Computed values

We ran r2SCAN+D3(BJ) on a nanosheet of HBiSe2O6 (Cmc2_1) (1 layer) (remark: doubtful) and found that its E_vac − E_VBM is 6.75 eV.

We ran HSE12s on the (11-20) surface of IrRh2Pt (R-3m) (5.4 Å film) and found that its electron work function is 5.13 eV.